Q: What does r²SCAN ΔSCF on r²SCAN+rVV10 geometries give for a surface Ni atom (bonded to 4 Si, and to Cl of the adsorbate; 0.1 Å above the adsorbate-free surface's top heavy atom; one of 2 alike) beside intact adsorbed MoCl5 on pristine NiSi(010) in the Pnma setting with b as the smallest lattice parameter (adsorbate coverage of 0.89 per nm²) (remark: its lab check passed, but had no case like this; the thin slab distorts; the surface is metastable, as it has a lower form; partly dissociated, with a bond stretched by over 18%; at best metastable, as a reacted form is lower)?
A: The Ni 2p3/2 binding energy shift relative to the substrate peak is -0.89 eV, the Ni 2p3/2 core-level shift excluding final-state screening, relative to the same line of the substrate is -0.82 eV and the Ni 2p3/2 core-level shift from the substrate line (final-state part only) is -0.07 eV.